First-principles data

crystal; space group; system; method; remark; ΔE_sub [eV]
LaTaO4; No. 36; Au atom occupying a Ta lattice site, substituted fraction x = 1/4; optB88-vdW; doubtful: it includes the strain energy of another functional's geometry; 12.36
L10 VIr; -; Ru atom occupying a vanadium lattice site, substituted fraction x = 1/16; PBEsol; -; 0.43
TiNb3CN3; No. 221; Si atom occupying a C lattice site, substituted fraction x = 1/4; PET-OMAD-S (machine-learned potential); -; 3.33
Cd3ZnTe4; No. 6; Bi atom occupying a Cd lattice site (site 1 of 3), substituted fraction x = 1/12; r2SCAN; doubtful; 2.34